compound & system & functional & remark & formation energy of the F-substituted slab from the clean slab and HF with loss of H2O, per O replaced by 2 F (negative if favourable) [eV] & ionization energy shift with respect to the bare film (referenced to the bulk band edge, average of both faces) [eV] \\
\hline
a free-standing (010) film of 4 cation layers cut from polar orthorhombic (Pca21) HfO2 & polar axis c, with 2 × (O replaced by 2 F) on each face per 26 Å² cell & r2SCAN+rVV10 & not checked against measurements; the bare film is only metastable; it may have no barrier to the lower form; only metastable & -2.665 & 1.02 \\